crystal, symmetry, case, functional, remark, result
palladium (Pd), -, uniaxially strained by +1.2% along [001], GFN1-xTB (tight binding), -, strain energy -0.060 meV per atom; axial stress under uniaxial loading (tensile positive) 0.106 GPa
SnSi3, "P-4m2, No. 115", +0.75% equibiaxial strain in (001), DFT-PBE, -, strain energy 1.000 meV per atom; average of the two in-plane principal stresses (tension taken as positive) 0.937 GPa
3C-SiC, F-43m, +1.5% uniaxial strain along [111], Vashishta (force field), -, strain energy 2.461 meV per atom; axial stress under uniaxial loading (tensile positive) 5.093 GPa
marcasite-type RuAs2, Pnnm, "-2.25% biaxial strain in the (100) plane, other dimensions held", DFT-PBEsol, -, strain energy 22.05 meV per atom; average of the two in-plane principal stresses (tension taken as positive) -9.833 GPa
AuScGe, "P63mc, No. 186", -3% equibiaxial strain in (0001), AM05, -, strain energy 30.14 meV per atom; average of the two in-plane principal stresses (tension taken as positive) -9.143 GPa
rutile rhodium dioxide, -, -1.5% equibiaxial strain in (110), PET-MAD-S 1.6 (machine-learned potential), -, strain energy 8.960 meV per atom; average of the two in-plane principal stresses (tension taken as positive) -9.439 GPa
zinc-blende beryllium telluride, -, "[111] axis strained by +1%, remaining dimensions unchanged", CHGNet 0.3.0+D3(BJ) (machine-learned potential), -, strain energy 1.473 meV per atom; axial stress under uniaxial loading (tensile positive) 1.672 GPa
B2NP, P-4m2, +3% uniaxial strain along [001], GFN1-xTB (tight binding), -, strain energy 9.696 meV per atom; axial stress under uniaxial loading (tensile positive) 11.80 GPa
AlBNP, "P3m1, No. 156", "[1-100] axis strained by -1.5%, remaining dimensions unchanged", DFT-PBEsol, -, strain energy 3.066 meV per atom; axial stress under uniaxial loading (tensile positive) -5.696 GPa
MoSi2-type Al2Os, -, -1% equibiaxial strain in (110), SevenNet-l3i5 (machine-learned potential), -, strain energy 2.753 meV per atom; average of the two in-plane principal stresses (tension taken as positive) -3.217 GPa
silver (Ag), -, -0.75% equibiaxial strain in (001), CHGNet 0.3.0 (machine-learned potential), -, strain energy 0.240 meV per atom; average of the two in-plane principal stresses (tension taken as positive) -0.295 GPa
SrGaSnH, P3m1, "+1.6% biaxial strain in the (0001) plane, other dimensions held", DFT-PBEsol, -, strain energy 4.594 meV per atom
iridium (Ir), -, +3% equibiaxial strain in (001), GFN1-xTB (tight binding), -, strain energy 31.72 meV per atom; average of the two in-plane principal stresses (tension taken as positive) 9.459 GPa
gamma-CuTi, -, -3.6% biaxial (110) strain at constant perpendicular cell length, EAM (force field), -, strain energy 34.91 meV per atom; average of the two in-plane principal stresses (tension taken as positive) -11.57 GPa
GaInN2, "R3m, No. 160", "[0001] axis strained by +3%, remaining dimensions unchanged", DFT-PBEsol, -, strain energy 10.71 meV per atom; axial stress under uniaxial loading (tensile positive) 9.015 GPa
galena (lead(II) sulfide), -, +3% biaxial (111) strain at constant perpendicular cell length, DFT-PBEsol, -, strain energy 17.68 meV per atom; average of the two in-plane principal stresses (tension taken as positive) 3.525 GPa
AlGa2N3, "P3m1, No. 156", +2% biaxial (0001) strain at constant perpendicular cell length, PET-OMAD-S (machine-learned potential), -, strain energy 12.41 meV per atom; average of the two in-plane principal stresses (tension taken as positive) 8.583 GPa
tetragonal silicon disulfide, "I-42d, No. 122", -3% equibiaxial strain in (001), DFT-PBE, -, strain energy 3.508 meV per atom; average of the two in-plane principal stresses (tension taken as positive) -0.734 GPa
wurtzite zinc sulphide, -, +1.5% biaxial (0001) strain at constant perpendicular cell length, Stillinger-Weber (force field), -, strain energy 4.316 meV per atom; average of the two in-plane principal stresses (tension taken as positive) 2.249 GPa
delafossite silver indium oxide, -, +1.5% equibiaxial strain in (0001), vdW-DF-cx, -, strain energy 3.768 meV per atom; average of the two in-plane principal stresses (tension taken as positive) 2.579 GPa
alpha-GeTe, R3m, +1% biaxial strain in the (0001) plane, MACE-MPA-0 (machine-learned potential), -, strain energy 1.213 meV per atom; average of the two in-plane principal stresses (tension taken as positive) 0.681 GPa
ZnMg3O4, "I4/mmm, No. 139", +1.2% equibiaxial strain in (001), DFT-PBE, -, strain energy 2.039 meV per atom; average of the two in-plane principal stresses (tension taken as positive) 3.050 GPa
Ge3Si, "P3m1, No. 156", -1.5% equibiaxial strain in (0001), PET-OMat-S+D3(BJ) (machine-learned potential), -, strain energy 5.584 meV per atom; average of the two in-plane principal stresses (tension taken as positive) -2.768 GPa
niobium (Nb), -, +1.5% equibiaxial strain in (001), DFT (LDA), doubtful, strain energy 5.804 meV per atom
AlGaPSb, "Pmm2, No. 25", uniaxially strained by -3.6% along [010], PBE+D3(BJ), -, strain energy 11.01 meV per atom; axial stress under uniaxial loading (tensile positive) -4.065 GPa
rock-salt LiCl, Fm-3m, +2.4% biaxial strain in the (001) plane, DFT-PBE, -, strain energy 2.481 meV per atom; average of the two in-plane principal stresses (tension taken as positive) 1.180 GPa
ZnMgO2, "P3m1, No. 156", +1.5% biaxial (0001) strain at constant perpendicular cell length, rigid-ion Morse (force field), -, strain energy 5.057 meV per atom; average of the two in-plane principal stresses (tension taken as positive) 4.402 GPa
NaCl-type calcium sulfide, -, uniaxially strained by +1.2% along [001], PET-OMAD-S (machine-learned potential), -, strain energy 1.205 meV per atom; axial stress under uniaxial loading (tensile positive) 1.411 GPa
Al2PSb, P-4m2, "+2% uniaxial strain along [100], other dimensions held", DFT-PBEsol, -, strain energy 3.657 meV per atom; axial stress under uniaxial loading (tensile positive) 2.360 GPa
SnGeSSe, "R3m, No. 160", +3% biaxial (0001) strain at constant perpendicular cell length, optB88-vdW, -, strain energy 14.73 meV per atom; average of the two in-plane principal stresses (tension taken as positive) 3.080 GPa
fluorite-type PtGa2, Fm-3m, +1% biaxial strain in the (110) plane, DFT (LDA), doubtful, strain energy 1.185 meV per atom
LiF, Fm-3m, +1% uniaxial strain along [001], DFT-PBEsol, -, strain energy 0.236 meV per atom